Relaxed structures from a DFT study of an ordered monolayer of the carboxylic acid C13H23F3O2 (R-COOH → RCOO* + ½ H2, R = 12,12,12-trifluorododecyl) on bare Ta(110)

They can include metastable forms, forms that only their symmetry keeps from distorting, and reference structures, such as a clean host or a free molecule. Many lattices were held, and may come from another functional. Learned potentials proposed many of the starting structures, and made any amorphous part.

A slab (13 C, 3 F, 22 H, 2 O and 12 Ta atoms), relaxed in rev-vdW-DF2 with the first 6 atoms held:
52
Lattice="4.754 2.6893 0 -3.8032 2.6893 0 0 0 42" pbc="T T F"
Ta -1.902 1.345 1
Ta 0.951 1.345 1
Ta 0 4.034 1
Ta 0 0 3.329
Ta -0.951 2.689 3.329
Ta 1.902 2.689 3.329
Ta 2.86 4.013 5.611
Ta 0.963 1.334 5.672
Ta 0.006 4.025 5.665
Ta -0.978 2.613 7.894
Ta 1.936 2.708 7.955
Ta 0.887 5.322 8.005
O 0.523 3.613 9.383
O 2.052 1.199 9.453
C 3.286 1.861 9.757
H -0.181 1.328 11.031
C 3.307 2.269 11.207
H 2.366 2.825 11.368
H -3.122 2.567 11.558
C -0.27 0.431 11.675
H -0.566 4.033 11.818
C -0.463 0.852 13.134
H 0.798 2.612 13.084
H -1.419 1.407 13.222
H 1.621 1.151 13.643
C 0.665 1.707 13.708
H 4.166 2.636 13.762
H 1.682 3.88 15.137
C 0.415 2.123 15.158
H -0.541 2.681 15.218
H 2.49 2.415 15.705
H 0.271 1.216 15.779
C 1.534 2.974 15.758
H -2.214 2.455 17.207
C 1.267 3.388 17.204
H 0.311 3.947 17.255
H 1.117 2.48 17.822
H 3.335 3.673 17.776
C 2.382 4.235 17.82
C -2.665 1.941 19.267
H 1.157 5.226 19.305
H -1.355 3.669 19.368
H -0.592 2.149 19.86
C -1.531 2.73 19.925
H 1.89 3.721 19.86
F 3.269 2.37 21.431
C -1.84 3.046 21.39
H 1.024 0.924 21.482
H -1.961 2.121 21.976
F 0.443 3.211 22.093
C -0.771 3.858 22.07
F -1.083 4.157 23.358

A slab (13 C, 3 F, 22 H, 2 O and 12 Ta atoms), relaxed in rev-vdW-DF2 with the first 6 atoms held:
52
Lattice="4.754 2.6893 0 -3.8032 2.6893 0 0 0 42" pbc="T T F"
Ta -1.902 1.345 1
Ta 0.951 1.345 1
Ta 0 4.034 1
Ta 0 0 3.329
Ta -0.951 2.689 3.329
Ta 1.902 2.689 3.329
Ta 2.826 4.044 5.612
Ta 0.936 1.361 5.664
Ta -0.018 4.033 5.658
Ta -1 2.645 7.926
Ta 0.92 5.315 7.95
Ta 1.89 2.744 7.955
O -0.628 4.366 9.293
O 0.517 2.432 9.571
C 0.663 3.824 9.724
H -1.637 1.456 10.875
H -0.058 0.071 11.031
C 0.982 4.35 11.101
C 2.358 4.028 11.671
H 0.184 4.013 11.793
H 2.401 2.976 12.005
H -2.076 3.327 12.399
C -2.086 2.3 12.818
H 0.066 2.04 12.86
H -2.921 2.284 13.544
C -0.78 2.069 13.571
H -0.8 1.08 14.068
H -0.535 4.147 14.094
C -0.549 3.166 14.61
H 1.607 2.999 14.787
H -1.423 3.205 15.289
C 0.721 3.031 15.448
H 0.88 5.136 15.903
H 0.707 2.064 15.987
C 0.862 4.174 16.452
H -1.743 1.38 16.752
H -0.048 4.21 17.083
C 2.088 4.093 17.362
H 1.261 0.831 17.795
H 2.067 3.138 17.921
C -2.615 2.566 18.353
H -0.499 2.567 18.845
H -3.574 2.606 18.901
C -1.471 2.485 19.365
H -1.485 1.501 19.866
H 2.181 1.895 19.953
C -1.602 3.585 20.42
F 0.744 3.817 20.84
H 1.261 0.782 20.984
C -0.49 3.603 21.434
F -0.384 2.424 22.117
F 3.156 1.905 22.352

A slab (13 C, 3 F, 22 H, 2 O and 12 Ta atoms), relaxed in rev-vdW-DF2 with the first 6 atoms held:
52
Lattice="4.754 2.6893 0 -3.8032 2.6893 0 0 0 42" pbc="T T F"
Ta -1.902 1.345 1
Ta 0.951 1.345 1
Ta 0 4.034 1
Ta 0 0 3.329
Ta -0.951 2.689 3.329
Ta 1.902 2.689 3.329
Ta -1.878 1.368 5.621
Ta 0.937 1.33 5.685
Ta -0.001 4.031 5.657
Ta 1.967 2.713 7.841
Ta -0.998 2.72 7.981
Ta 0.95 5.352 8.076
O 0.573 3.544 9.33
O -0.234 1.431 9.613
C 0.98 2.168 9.773
H -1.597 2.799 11.12
C 1.501 2.163 11.188
H 2.497 2.645 11.203
H -3.238 2.986 11.744
H 0.828 2.787 11.811
C -2.228 3.437 11.766
H -1.03 1.348 13.149
C -1.691 3.41 13.196
H -0.673 3.849 13.221
H 1.49 1.374 13.838
C -1.656 2.001 13.788
H 2.078 4.256 13.751
C -1.141 1.959 15.226
H 4.241 2.575 15.203
H -0.117 2.382 15.263
H 2.595 2.826 15.793
C 3.621 3.245 15.831
H -1.762 2.627 15.856
C -0.626 0.521 17.271
H 0.404 0.93 17.309
H 0.93 3.818 17.282
H -1.241 1.203 17.891
H -0.718 4.095 17.856
C 0.312 4.504 17.894
C 0.807 4.494 19.339
H -2.917 2.208 19.382
H 1.441 2.422 19.425
H 3.994 2.499 19.941
H -0.245 2.688 19.899
C 0.774 3.106 19.981
C 1.193 3.152 21.453
F -1.942 3.546 21.504
H 2.234 3.497 21.56
H 0.56 3.851 22.022
C 1.1 1.818 22.139
F -0.179 1.315 22.168
F 1.533 1.864 23.428

A slab (26 C, 6 F, 44 H, 4 O and 28 Ta atoms), relaxed in rev-vdW-DF2 with the first 14 atoms held:
108
Lattice="-9.5081 2.6893 0 -0.9508 -5.3786 0 0 0 42" pbc="T T F"
Ta -2.852 -4.034 1
Ta -9.508 -1.345 1
Ta -6.656 -1.345 1
Ta -3.803 -1.345 1
Ta -0.951 -1.345 1
Ta -7.606 1.345 1
Ta -4.754 1.345 1
Ta -7.606 -2.689 3.329
Ta -4.754 -2.689 3.329
Ta -1.902 -2.689 3.329
Ta -8.557 0 3.329
Ta -5.705 0 3.329
Ta -2.852 0 3.329
Ta 0 0 3.329
Ta -9.524 -1.353 5.605
Ta -3.795 -1.367 5.615
Ta -6.65 -1.317 5.598
Ta -2.858 -4.046 5.684
Ta -0.952 -1.342 5.69
Ta -4.751 1.335 5.692
Ta -7.617 1.356 5.667
Ta -7.522 -2.602 7.911
Ta -8.662 -0.059 7.897
Ta -2.933 -0.084 7.949
Ta -1.975 -2.778 7.995
Ta -10.33 -2.672 8.023
Ta -4.694 -2.621 7.955
Ta -5.857 -0.054 7.981
O -2.376 -4.542 9.361
O -4.605 -4.063 9.484
O -6.564 1.285 9.466
O -8.906 1.234 9.563
C -3.329 -3.494 9.759
C -7.746 2.006 9.768
H -7.057 -1.398 10.614
H -1.81 -1.475 10.809
C -8.663 -2.746 11.145
C -3.248 -3.045 11.197
H -9.515 -2.045 11.202
H -4.153 -2.424 11.341
C -7.363 -2.021 11.48
H -1.124 -2.871 11.65
H -6.553 -2.761 11.619
C -2.023 -2.227 11.596
H -3.367 -3.934 11.852
H -7.908 1.832 11.886
H -5.825 0.159 12.202
H -8.289 -0.377 12.516
H -0.704 -0.037 12.562
C -7.495 -1.127 12.708
H -3.104 -0.819 12.819
C -2.239 -1.503 12.929
C -6.201 -0.405 13.08
H -5.422 -1.153 13.322
C -1.021 -0.703 13.386
H -7.845 -1.721 13.574
H -9.68 1.297 13.562
H -2.524 -2.233 13.712
H -5.623 -3.573 13.86
H -7.151 1.299 14.013
H -10.146 -1.126 14.227
C -6.385 0.539 14.266
H -3.046 -4.537 14.451
C -1.26 0.139 14.64
C -5.107 1.245 14.713
H -4.351 0.488 14.997
C -0.975 -4.448 15.071
H -6.8 -0.029 15.121
H -9.65 -2.461 15.274
H -1.593 -0.513 15.472
H -7.04 -2.42 15.598
H -4.559 -1.923 15.554
C -6.29 -3.183 15.887
H -9.134 0.547 15.911
H -2.032 -2.861 16.09
C -1.208 -3.57 16.3
C -5.025 -2.487 16.386
H -4.285 -3.248 16.696
C -9.479 -0.098 16.742
H -5.797 1.63 16.723
H -8.651 -0.804 16.947
H -1.562 -4.199 17.139
H -6.026 -0.769 17.24
H -3.527 -0.318 17.327
C -5.303 -1.546 17.557
H -8.16 2.226 17.713
H -1.03 -1.207 17.777
C -9.731 0.754 17.986
C -4.049 -0.881 18.123
H -5.805 -2.107 18.366
H -3.353 -1.659 18.478
C -8.49 1.501 18.478
H -7.665 0.784 18.622
H -0.602 -2.583 18.799
H -4.99 0.922 18.925
F -3.272 -4.126 19.099
C -4.395 0.063 19.277
F -7.992 -1.521 19.497
H -0.999 -5.079 19.669
C -8.77 2.228 19.796
H -4.995 -0.455 20.044
C -3.185 0.618 19.977
C -8.522 -2.452 20.37
F -2.447 -0.358 20.592
H -9.124 1.52 20.564
F -7.497 -3.313 20.666
F -4.454 -3.84 20.929
F -8.816 -1.774 21.517

A slab (26 C, 6 F, 44 H, 4 O and 28 Ta atoms), relaxed in rev-vdW-DF2 with the first 14 atoms held:
108
Lattice="0 8.0679 0 -6.6556 2.6893 0 0 0 42" pbc="T T F"
Ta -1.902 1.345 1
Ta -5.705 4.034 1
Ta -2.852 4.034 1
Ta 0 4.034 1
Ta -3.803 6.723 1
Ta -0.951 6.723 1
Ta -4.754 9.412 1
Ta 0 0 3.329
Ta -3.803 2.689 3.329
Ta -0.951 2.689 3.329
Ta -4.754 5.379 3.329
Ta -1.902 5.379 3.329
Ta -5.705 8.068 3.329
Ta -2.852 8.068 3.329
Ta -1.906 1.349 5.623
Ta -5.697 4.047 5.643
Ta -0.971 6.715 5.648
Ta -4.761 9.42 5.636
Ta -2.843 4.035 5.65
Ta -0.015 4.028 5.702
Ta -3.806 6.731 5.67
Ta -6.606 2.727 7.898
Ta -3.771 2.703 7.894
Ta -5.745 8.129 7.875
Ta -1.004 2.633 8.026
Ta -1.93 5.376 7.983
Ta -2.871 8.165 7.961
Ta -4.745 5.41 8.061
O -5.113 3.586 9.308
O -4.379 7.286 9.328
O -2.163 6.769 9.547
O -6.405 5.432 9.685
C -6.454 4.033 9.77
C -3.453 6.23 9.772
H -6.54 9.479 10.605
H -3.109 3.767 10.839
C -0.125 0.809 11.149
C -3.664 5.821 11.211
H -1.224 0.798 11.255
H -5.108 2.138 11.342
H -4.744 5.679 11.368
C -6.21 10.171 11.409
H -1.807 4.731 11.538
C -2.898 4.55 11.592
H -6.389 4.21 11.904
H -3.351 6.671 11.853
H -6.259 7.528 12.235
H -2.919 1.946 12.502
H -1.07 6.812 12.802
C -6.623 9.597 12.758
H -4.376 3.925 13.042
C -3.275 4.022 12.978
C -5.976 8.242 13.034
H -4.875 8.345 12.966
H -1.537 2.756 13.25
C -2.64 2.669 13.296
H -6.348 10.307 13.564
H -2.993 4.759 13.755
H -5.975 5.593 13.913
H -2.71 8.091 14.18
C -6.348 7.668 14.399
H -0.792 4.874 14.468
H -4.593 6.425 14.633
H -4.157 2.024 14.698
C -3.053 2.107 14.657
C -5.693 6.322 14.698
H -1.329 0.828 14.931
C -2.432 8.814 14.973
H -6.066 8.393 15.189
H -2.776 2.828 15.451
H -5.716 3.675 15.647
H -2.489 6.17 15.893
H -0.523 2.982 16.125
C -6.077 5.772 16.069
C -2.848 8.261 16.337
C -5.435 4.428 16.41
H -4.334 4.517 16.356
H -3.95 8.166 16.376
H -1.108 7.002 16.613
C -2.211 6.911 16.669
H -5.805 6.511 16.847
H -2.582 8.992 17.125
H -5.527 9.892 17.478
H -2.314 4.269 17.669
H -0.303 1.185 17.828
C -5.856 3.944 17.795
C -2.609 6.382 18.048
H -3.709 6.292 18.106
C -5.262 2.601 18.217
H -4.161 2.651 18.236
H -0.873 5.099 18.266
C -1.967 5.036 18.386
H -5.592 4.714 18.543
H -2.339 7.131 18.818
F -5.373 7.953 19.144
F -1.986 2.274 19.304
H -0.242 7.505 19.564
C -5.797 10.264 19.594
C -2.302 4.591 19.812
H -3.393 4.484 19.941
C -5.29 8.94 20.103
C -1.684 3.273 20.206
F -0.319 3.311 20.27
H -5.549 2.951 20.359
F -3.986 8.97 20.495
H -1.961 5.336 20.55
F -6.014 8.51 21.182
F -2.12 2.853 21.428

A slab (26 C, 6 F, 44 H, 4 O and 28 Ta atoms), relaxed in rev-vdW-DF2 with the first 14 atoms held:
108
Lattice="0 8.0679 0 -6.6556 2.6893 0 0 0 42" pbc="T T F"
Ta -1.902 1.345 1
Ta -5.705 4.034 1
Ta -2.852 4.034 1
Ta 0 4.034 1
Ta -3.803 6.723 1
Ta -0.951 6.723 1
Ta -4.754 9.412 1
Ta 0 0 3.329
Ta -3.803 2.689 3.329
Ta -0.951 2.689 3.329
Ta -4.754 5.379 3.329
Ta -1.902 5.379 3.329
Ta -5.705 8.068 3.329
Ta -2.852 8.068 3.329
Ta -1.904 1.373 5.623
Ta -0.946 6.723 5.628
Ta -4.774 9.409 5.63
Ta -5.682 4.034 5.678
Ta -2.845 4.033 5.656
Ta 0 4.029 5.696
Ta -3.799 6.709 5.666
Ta -1.026 2.688 7.934
Ta -1.825 5.394 7.904
Ta -5.686 8.077 7.904
Ta -2.917 8.209 7.881
Ta -3.857 2.727 7.996
Ta -0.03 8.025 7.956
Ta -4.683 5.382 8.097
O -6.45 4.505 9.359
O -1.897 7.005 9.353
O -4.241 7.195 9.379
O -4.319 3.815 9.724
C -3.116 6.309 9.689
C -5.631 3.349 9.809
H -2.174 4.03 10.687
H -5.63 8.876 10.917
C -3.112 5.92 11.145
C -6.032 2.907 11.202
H -0.473 8.164 11.225
H -4.131 5.6 11.413
C -2.12 4.802 11.477
H -1.084 5.187 11.461
C -5.355 9.674 11.634
H -4.255 9.778 11.556
H -2.89 6.833 11.732
H -5.776 3.729 11.904
H -1.946 2.136 12.231
H -5.418 7.143 12.634
C -2.433 4.154 12.823
H -3.523 3.963 12.877
H -0.61 2.987 13.017
C -5.741 9.232 13.048
C -1.705 2.834 13.059
H -0.189 6.488 13.127
C -5.138 7.877 13.415
H -4.034 7.948 13.378
H -2.211 4.859 13.649
H -5.425 9.999 13.783
H -1.743 8.209 13.859
H -5.208 5.257 14.286
H -3.201 2.109 14.436
C -2.098 2.208 14.394
H -0.364 0.933 14.63
C -1.466 0.847 14.668
H -0.008 4.57 14.823
C -5.56 7.334 14.781
C -4.947 5.968 15.095
H -3.842 6.051 15.074
H -1.833 2.904 15.215
H -1.544 6.25 15.588
H -5.276 8.054 15.574
H -5.005 3.311 15.952
H -3 8.258 16.041
C -1.896 8.347 16.018
H -0.175 7.071 16.345
C -5.387 5.39 16.44
C -1.279 6.994 16.365
H -6.489 5.291 16.457
H -3.65 4.13 16.731
H -1.641 1.006 16.814
C -4.753 4.034 16.754
H -5.139 6.104 17.247
H -1.399 4.388 17.428
H -2.854 6.443 17.723
C -1.751 6.509 17.732
H -4.865 9.428 17.694
H -6.285 3.361 18.132
C -5.186 3.465 18.107
C -1.179 5.166 18.181
H -3.44 2.195 18.318
H -0.08 5.216 18.263
C -4.534 2.118 18.428
H -1.512 7.278 18.49
H -4.947 4.196 18.903
F -1.258 2.46 19.138
F -4.518 7.4 19.335
H -2.886 4.657 19.424
C -1.793 4.761 19.525
C -4.871 9.712 19.844
H -5.959 9.57 19.966
C -1.275 3.463 20.084
C -4.213 8.411 20.224
F -2.847 8.484 20.244
H -1.62 5.533 20.293
H -4.555 2.389 20.593
F -0.002 3.55 20.561
F -2.053 3.018 21.12
F -4.598 7.982 21.459

A slab (26 C, 6 F, 44 H, 4 O and 28 Ta atoms), relaxed in rev-vdW-DF2 with the first 14 atoms held:
108
Lattice="0 8.0679 0 -6.6556 2.6893 0 0 0 42" pbc="T T F"
Ta -1.902 1.345 1
Ta -5.705 4.034 1
Ta -2.852 4.034 1
Ta 0 4.034 1
Ta -3.803 6.723 1
Ta -0.951 6.723 1
Ta -4.754 9.412 1
Ta 0 0 3.329
Ta -3.803 2.689 3.329
Ta -0.951 2.689 3.329
Ta -4.754 5.379 3.329
Ta -1.902 5.379 3.329
Ta -5.705 8.068 3.329
Ta -2.852 8.068 3.329
Ta -1.893 1.342 5.646
Ta -5.673 4.042 5.643
Ta -2.849 4.027 5.634
Ta -0.003 4.03 5.664
Ta -3.814 6.728 5.652
Ta -0.967 6.699 5.657
Ta -4.748 9.411 5.666
Ta -3.75 2.692 7.915
Ta -5.769 8.052 7.922
Ta -2.895 8.117 7.943
Ta -6.599 10.723 7.945
Ta -0.975 2.702 8
Ta -4.731 5.37 8.036
Ta -1.93 5.371 7.98
O -5.056 3.696 9.416
O -4.383 7.196 9.353
O -2.136 6.785 9.543
O -0.637 1.459 9.605
C -3.394 6.178 9.75
C -6.308 3.248 9.986
H -2.842 3.721 10.78
H -6.038 8.793 11.008
C -3.564 5.714 11.176
H -4.62 5.439 11.338
C -6.362 2.813 11.417
H -1.594 4.823 11.37
C -2.654 4.532 11.509
H -0.785 8.117 11.642
H -4.597 9.616 11.622
C -5.695 9.547 11.744
H -3.34 6.575 11.838
H -5.961 3.621 12.066
H -2.394 1.954 12.394
H -5.752 6.984 12.752
C -2.87 3.994 12.92
H -1.036 2.842 13.092
H -3.952 3.826 13.084
C -2.129 2.684 13.184
H -0.504 6.334 13.239
C -6.056 9.079 13.157
C -5.46 7.722 13.524
H -4.355 7.782 13.483
H -2.568 4.754 13.669
H -5.738 9.839 13.898
H -2.105 8.095 14.046
H -5.566 5.114 14.449
H -3.564 2.001 14.641
C -2.464 2.1 14.554
C -1.822 0.745 14.841
H -0.72 0.834 14.791
H -0.337 4.453 14.938
C -5.888 7.205 14.898
C -5.29 5.84 15.24
H -4.184 5.908 15.21
H -2.168 2.82 15.344
H -5.599 7.938 15.677
H -1.901 6.158 15.79
H -5.368 3.207 16.149
H -3.342 8.178 16.236
C -2.238 8.261 16.202
H -0.523 6.977 16.535
H -0.173 2.522 16.629
C -5.726 5.297 16.601
C -1.627 6.907 16.559
C -5.104 3.94 16.938
H -3.999 4.026 16.905
H -1.973 0.927 16.988
H -5.462 6.025 17.391
H -1.76 4.312 17.645
H -3.201 6.378 17.929
C -2.097 6.437 17.933
H -5.219 9.355 17.909
H -6.631 3.3 18.336
C -5.531 3.396 18.302
C -1.53 5.095 18.391
H -3.79 2.122 18.527
H -0.43 5.14 18.463
C -4.885 2.05 18.637
H -1.851 7.211 18.683
H -5.281 4.137 19.086
F -1.605 2.4 19.366
F -4.871 7.341 19.557
H -3.229 4.606 19.652
C -2.134 4.704 19.742
C -5.225 9.656 20.057
H -6.312 9.518 20.178
C -1.621 3.405 20.309
C -4.571 8.354 20.446
H -1.95 5.481 20.503
F -3.205 8.424 20.475
H -4.907 2.336 20.801
F -0.349 3.49 20.788
F -2.401 2.969 21.345
F -4.966 7.93 21.679

A slab (13 C, 3 F, 22 H, 2 O and 16 Ta atoms), relaxed in rev-vdW-DF2 with the first 8 atoms held:
56
Lattice="-5.7048 0 0 -0.9508 -5.3786 0 0 0 42" pbc="T T F"
Ta -5.705 -4.034 1
Ta -2.852 -4.034 1
Ta -3.803 -1.345 1
Ta -0.951 -1.345 1
Ta -4.754 -2.689 3.329
Ta -1.902 -2.689 3.329
Ta -2.852 0 3.329
Ta 0 0 3.329
Ta -5.719 -4.047 5.598
Ta -2.863 -4.014 5.603
Ta -3.808 -1.337 5.699
Ta -0.947 -1.35 5.707
Ta -4.956 -2.761 7.914
Ta -6.458 -5.308 8.034
Ta -3.663 -5.267 7.96
Ta -2.093 -2.788 8.018
O -2.745 -1.433 9.478
O -5.103 -1.407 9.557
C -3.913 -0.678 9.782
H -6.044 -3.788 10.593
H -3.82 -4.919 11.234
C -3.839 -0.067 11.163
C -5.925 -4.468 11.464
H -1.178 -5.014 11.555
H -3.816 -0.89 11.907
H -0.99 -1.855 11.991
H -4.665 -3.167 12.635
C -5.675 -3.619 12.708
H -2.017 -2.937 12.942
C -0.999 -2.501 12.89
H -2.621 -5.206 13.46
H -5.655 -4.263 13.609
C -0.739 -1.661 14.141
H -5.411 -1.258 14.099
C -1.719 -0.504 14.335
H -2.756 -0.898 14.354
H -3.286 -3.213 14.97
H -0.767 -2.317 15.033
C -2.406 -5.086 15.613
H -1.365 -4.709 15.602
H -4.41 -4.291 15.806
C -3.368 -3.916 15.821
H -1.514 -0.387 16.485
H -3.99 -1.255 16.573
C -3.13 -3.168 17.133
H -2.095 -2.776 17.157
H -5.15 -2.404 17.263
C -4.119 -2.023 17.357
H -3.201 -3.881 17.975
F -5.851 -4.669 18.103
C -3.936 -1.389 18.738
H -2.933 -0.946 18.845
F -0.522 -0.768 19.046
C -4.932 -0.303 19.035
H -4.048 -2.147 19.532
F -5.669 -5.093 20.249

A slab (13 C, 3 F, 22 H, 2 O and 16 Ta atoms), relaxed in rev-vdW-DF2 with the first 8 atoms held:
56
Lattice="5.7048 0 0 -1.9016 5.3786 0 0 0 42" pbc="T T F"
Ta 0.951 1.345 1
Ta 3.803 1.345 1
Ta 0 4.034 1
Ta 2.852 4.034 1
Ta 0 0 3.329
Ta 2.852 0 3.329
Ta -0.951 2.689 3.329
Ta 1.902 2.689 3.329
Ta 0.005 4.028 5.574
Ta 2.863 4.034 5.623
Ta 0.953 1.348 5.696
Ta 3.809 1.34 5.705
Ta 2.084 2.705 7.974
Ta -0.771 2.844 7.951
Ta 0.833 5.242 7.966
Ta 3.589 5.35 8.034
O 2.72 1.391 9.505
O 5.076 1.468 9.556
C 3.92 0.687 9.787
H 3.737 4.232 10.61
C 3.914 0.037 11.155
H 1.225 4.64 11.16
C 3.369 4.801 11.497
H 0.306 0.228 11.659
H 3.625 0.797 11.91
H -0.555 2.798 12.139
H 2.657 3.012 12.477
C 3.344 3.854 12.693
C -0.969 3.315 13.029
H -0.289 4.168 13.226
H 2.923 4.374 13.577
H 0.877 1.338 13.674
H 4.086 1.51 14.037
C 4.76 2.368 14.228
C 0.454 1.847 14.563
H 1.125 2.706 14.765
H 4.34 2.886 15.114
H 0.394 5.215 15.231
H 5.512 0.035 15.555
C 0.479 0.893 15.756
C 1.875 0.374 16.104
H 2.55 1.23 16.291
H 0.049 1.406 16.64
H 1.825 3.796 16.865
H -0.687 3.963 17.127
C -0.027 4.829 17.322
C 1.365 4.332 17.715
H 2.015 5.195 17.941
H -0.477 5.359 18.184
F 3.398 2.351 18.424
H 0.722 2.494 18.707
C 1.303 3.404 18.932
C 2.657 2.96 19.418
H 0.809 3.904 19.781
F 3.421 4 19.875
F 2.569 2.053 20.436

A slab (13 C, 3 F, 22 H, 2 O and 16 Ta atoms), relaxed in rev-vdW-DF2 with the first 8 atoms held:
56
Lattice="-5.7048 0 0 -0.9508 -5.3786 0 0 0 42" pbc="T T F"
Ta -5.705 -4.034 1
Ta -2.852 -4.034 1
Ta -3.803 -1.345 1
Ta -0.951 -1.345 1
Ta -4.754 -2.689 3.329
Ta -1.902 -2.689 3.329
Ta -2.852 0 3.329
Ta 0 0 3.329
Ta -2.845 -4.05 5.603
Ta -5.693 -4.014 5.59
Ta -3.812 -1.336 5.705
Ta -0.953 -1.349 5.694
Ta -6.464 -5.296 7.895
Ta -3.612 -5.277 8.02
Ta -4.952 -2.753 8.024
Ta -2.05 -2.795 7.961
O -5.366 -1.263 9.521
O -2.02 -1.256 9.489
C -0.846 -2.002 9.775
H -4.68 -3.537 10.599
H -5.898 -4.647 11.214
C -0.836 -2.565 11.179
C -5.466 -3.643 11.381
H -1.842 -2.956 11.407
H -0.657 -1.712 11.864
H -3.042 -4.686 12.019
C -4.762 -3.582 12.733
H -4.273 -2.592 12.835
C -3.717 -4.686 12.899
H -3.267 -0.296 12.882
H -0.207 -0.262 13.491
H -5.503 -3.64 13.554
C -2.892 -4.544 14.177
H -2.388 -3.556 14.174
H -1.391 -1.254 14.352
C -0.893 -0.263 14.361
H -4.046 -1.225 14.983
H -3.57 -4.532 15.052
H -6.235 -4.501 15.646
C -0.079 -0.111 15.645
C -4.738 -1.209 15.847
H -5.24 -2.196 15.855
H -0.766 -0.095 16.514
H -2.236 -2.254 16.557
C -3.939 -1.038 17.138
H -3.394 -0.074 17.109
H -3.495 -3.133 17.446
C -2.949 -2.175 17.398
H -4.635 -0.961 17.994
F -6.041 -3.334 18.063
C -2.184 -1.949 18.703
H -1.581 -1.029 18.651
C -1.244 -3.065 19.061
F -1.902 -4.249 19.301
H -2.881 -1.835 19.551
F -0.512 -2.79 20.181

A slab (13 C, 3 F, 22 H, 2 O and 16 Ta atoms), relaxed in rev-vdW-DF2 with the first 8 atoms held:
56
Lattice="-5.7048 0 0 -0.9508 -5.3786 0 0 0 42" pbc="T T F"
Ta -5.705 -4.034 1
Ta -2.852 -4.034 1
Ta -3.803 -1.345 1
Ta -0.951 -1.345 1
Ta -4.754 -2.689 3.329
Ta -1.902 -2.689 3.329
Ta -2.852 0 3.329
Ta 0 0 3.329
Ta -5.716 -4.047 5.597
Ta -2.86 -4.016 5.602
Ta -0.945 -1.351 5.709
Ta -3.807 -1.34 5.701
Ta -4.956 -2.764 7.918
Ta -6.451 -5.307 8.033
Ta -3.657 -5.267 7.959
Ta -2.09 -2.789 8.013
O -2.752 -1.441 9.48
O -5.108 -1.406 9.553
C -3.916 -0.678 9.782
H -3.164 -4.179 10.598
H -5.637 -4.683 11.209
C -3.875 -0.055 11.163
C -3.483 -4.776 11.48
H -1.759 -0.178 11.602
H -4.117 -0.838 11.911
H -1.855 -2.636 12.012
H -4.285 -3.077 12.541
C -3.509 -3.853 12.693
C -2.155 -3.181 12.93
H -1.384 -3.962 13.085
H -0.494 -0.993 13.448
H -3.811 -4.416 13.598
H -2.917 -1.442 13.97
C -2.146 -2.223 14.12
C -0.79 -1.555 14.356
H -5.721 -2.335 14.495
H -5.815 -4.712 14.944
H -2.446 -2.771 15.035
H -2.526 -5.228 15.431
C -0.791 -0.62 15.564
C -6.105 -5.314 15.828
H -4.364 -0.701 15.949
H -4.492 -3.125 16.52
H -1.087 -1.194 16.462
H -1.218 -3.646 16.94
C -6.143 -4.42 17.067
C -4.804 -3.751 17.377
H -4.027 -4.523 17.511
H -6.459 -5.02 17.942
F -2.96 -1.603 18.021
H -5.589 -2.046 18.496
C -4.889 -2.886 18.637
C -3.565 -2.303 19.047
F -2.663 -3.26 19.43
H -5.256 -3.475 19.494
F -3.681 -1.427 20.089
